Calculations on O2 Si1 (space group Ibam, orthorhombic) (-1.2% equibiaxial strain in (010)) with HSE06+BSE yield a binding energy of the lowest direct exciton of 1.123 eV and a refractive index at 589 nm with excitons of 1.600. In experiments on unstrained O2 Si1 (quartz, P3121), the refractive index is 1.544 (at 589 nm, birefringent). In experiments on unstrained O2 Si1 (α-quartz, P3121), the exciton binding energy is 0.6 eV (single crystal, approximate, absorption edge minus first exciton peak). With r2SCAN, we obtain for IrAg7 (space group Fm-3m) (-1.5% biaxial strain in the (001) plane) a lowest optical phonon at the zone centre (negative if imaginary) of 70.37 cm⁻¹.